Calculated properties

vdW-DF-C09 gives TlPS2Se2 (C2) (on the lattice of InPS2Se2) a calculated smallest direct gap of 0.823 eV.
GLLB-SC predicts that ordered In$_{0.25}$Al$_{0.75}$N (Pmm2) has a calculated smallest direct gap of 3.511 eV.
DFT (LDA) predicts that Ga$_5$NP$_3$As (Imm2) has a calculated smallest direct gap of 0.403 eV.
DFT-r2SCAN gives Sr$_2$Ca$_2$SbBiO (I4mm) (+2% uniaxial strain along [001]) a calculated smallest direct gap of 1.277 eV.
DFT-HSE06 predicts that Zr$_2$Pt$_2$GeSi (R3m) has a calculated smallest direct gap of 2.126 eV.
DFT-HSE06 predicts that Ga3P2As (P3m1) has a calculated smallest direct gap of 2.200 eV.
optB88-vdW predicts that Ba$_2$RuH$_6$ (Fm$\bar{3}$m) has a calculated smallest direct gap of 2.042 eV.
DFT-HSE06 predicts that GaAl$_2$PAs$_2$ (I$\bar{4}$m2) (-2% uniaxial strain along [001]) has a calculated smallest direct gap of 2.093 eV.